| Compound | System | Functional | Remark | Harmonic vibrational frequency [cm-1] | Harmonic wavenumber after ¹⁴N → ¹⁵N isotopic substitution at the defect N atom [cm-1] |
|---|---|---|---|---|---|
| tetragonal rutile SnO2 | N_O-Zn_Sn complex, charge +2, C1 symmetry, local vibrational mode: the 2nd highest of 2 found about its light atoms, an asymmetric O-N-O stretch | r2SCAN | its lab check passed, but had no case like this | 827 | 814 |